According to r²SCAN, Li2AgBiCl6 in R3 has an electron density-of-states effective mass of 0.95 m0, a NC (300 K) of 2.3e+19 cm^-3, an E_CB2 − E_CB1 of 0.79 eV, a hole mass of 4.4 m0, a mdh* of 8.5 m0 and an effective valence band density of states (300 K) of 6.2e+20 cm^-3.